With HSE06 hybrid DFT, we obtain for a C dangling bond (backed by three C, a C on a Si site of the top layer) with added O near the interface of SiO2 on the polar faces of 4H-SiC (model 4) (1.1 Å inside 4H-SiC from interface 1, SiO2/4H-SiC on the (0001) Si face) (remark: one site in one model; a lower structure may be missing; the passivant also bonds to other atoms; the defect moves or rebonds away from this site; this method missed its lab check) a thermodynamic transition level ε(+1/0) relative to the 4H-SiC valence band maximum of 1.15 eV.